DFT results

At the SCAN+rVV10 level, HfTiGe (P4/nmm) shows a density of states within about 0.2 eV of the Fermi energy of 0.750 states/eV per atom.
According to PET-OMat-S (machine-learned potential), In2NSb (R3m) (+3% shear strain between [0001] and [11-20]) has a strain energy E_s of 0.718 meV atom⁻¹ and a shear stress component of 0.305 GPa.
At the DFT-PBEsol level, Ba2TiSnO6 (Fm-3m) ((001) in-plane biaxial strain of -0.75%) shows a crystallographic density D_x of 6.796 g/cm³, a mean NN distance of 2.149 Å, a smallest first-neighbour distance of tin of 2.061 Å, a longest Sn–X distance (X = first-shell neighbor) of 2.085 Å and a perpendicular strain ε_⊥ along the (001) normal of 0.514 %.
According to MACE-MPA-0 (machine-learned potential), Ag2BiGaS4 (I-42m) (remark: without LO-TO splitting) has an ω_max(Γ) of 293 cm⁻¹.
According to DFT-PBEsol, Ti2V2C3 (C2/m) ((001) in-plane biaxial strain of -1.5%) has a density of states within about 0.2 eV of the Fermi energy of 0.406 states/eV per atom, a strain energy E_s of 7.423 meV atom⁻¹ and an average in-plane normal stress (+ tensile, − compressive) of -7.533 GPa.
According to DFT-PBEsol, D8m W5Si3 has a volume of 14.2 Å^3/atom.
At the rev-vdW-DF2 level, ZrMo2O8 (P-3m1) (remark: doubtful) shows a hole effective mass m_h* harmonically averaged over directions of 3.222 mₑ.
According to optB88-vdW, NaF5 (I41/amd) has a formation enthalpy of -1.11 eV atom⁻¹.